r²SCAN ΔSCF on r²SCAN+rVV10 geometries gives a surface Zn atom (bonded to 3 O, and to O of the adsorbate; 1.4 Å below the adsorbate-free surface's top heavy atom) beside the adsorbed product of the step O-GaMe2* + H2O → O-GaMe(OH)* + CH4 (earlier: GaMe3 binds at O-H and loses Me as CH4) on hydroxylated w-ZnO(0001) with a bridging OH coverage of 5.6 nm⁻² (adsorbate coverage of 0.92 per nm²) (remark: its lab check passed, but had no case like this; the slab has an unscreened polarization field; the product may have lower forms) a core-hole screening contribution to the Zn 2p3/2 BE shift relative to the substrate signal of 0.18 eV.